According to PET-MAD-S 1.6 (machine-learned potential), InAlN2 in Pna2_1, #33 has a total-energy difference E − E_Pmc21 of -22.87 meV atom⁻¹.

At the RPBE level, MgZnO2 in R-3m shows a total-energy difference E − E_Pmc21 of -2.66 meV atom⁻¹.